[r²SCAN shifted to the HSE06 gap] Tl2Ba(CO3)2 in #166: refractive index at 589 nm (across c) = 1.95, refractive index at 589 nm (along c) = 1.76
[r²SCAN shifted to the HSE06 gap] zirconium oxide Zr6O11 in #25: refractive index at 589 nm (along a) = 3.24, refractive index at 589 nm (along b) = 2.63, refractive index at 589 nm (along c) = 2.60
[r²SCAN+rVV10 shifted to the HSE06 gap] C4H3CuI2N2 in #14: refractive index at 589 nm (at 16° from a) = 2.04, refractive index at 589 nm (along b) = 2.67, refractive index at 589 nm (at 20° from c) = 3.55
[r²SCAN+rVV10 shifted to the HSE06 gap] strontium yttrium uranium phosphide Sr3Y2UP6 in #12: refractive index at 589 nm (perpendicular to the ab plane) = 3.59, refractive index at 589 nm (along b) = 3.76, refractive index at 589 nm (along a) = 4.08
[r²SCAN shifted to the HSE06 gap] LaTeF in P4/nmm: refractive index at 589 nm (across c) = 3.26, refractive index at 589 nm (along c) = 2.88
[r²SCAN shifted to the HSE06 gap] barium cerium copper sulfide Ba2CeCu2S5 in #12: refractive index at 589 nm (at 3° from a) = 2.59, refractive index at 589 nm (nearly perpendicular to the ab plane) = 3.23, refractive index at 589 nm (along b) = 3.19
[r²SCAN+rVV10 shifted to the HSE06 gap] francium indium bromide FrIn3Br8 in #164: refractive index at 589 nm (across c) = 1.83, refractive index at 589 nm (along c) = 1.93
[r²SCAN shifted to the HSE06 gap] Dy2Te4O11 in #15: refractive index at 589 nm (at 46° from c) = 2.00, refractive index at 589 nm (along b) = 2.15, refractive index at 589 nm (at 30° from a) = 2.26
[r²SCAN shifted to the HSE06 gap + spin-orbit coupling] Sr3PoSe2 in P-3m1: refractive index at 589 nm (across c) = 2.60, refractive index at 589 nm (along c) = 2.57
[r²SCAN+rVV10 shifted to the HSE06 gap] rubidium mercury technetium chloride Rb2HgTcCl6 in #12: refractive index at 589 nm (along b) = 1.83, refractive index at 589 nm (nearly perpendicular to the bc plane) = 1.85, refractive index at 589 nm (at 3° from c) = 2.01
[r²SCAN shifted to the HSE06 gap + spin-orbit coupling] TlCaBrCl2 in Cmcm: refractive index at 589 nm (along a) = 1.98, refractive index at 589 nm (along b) = 2.02, refractive index at 589 nm (along c) = 1.96
[r²SCAN shifted to the HSE06 gap] strontium rhodium iridium phosphide SrRhIrP2 in #154: refractive index at 589 nm (across c) = 4.15, refractive index at 589 nm (along c) = 3.00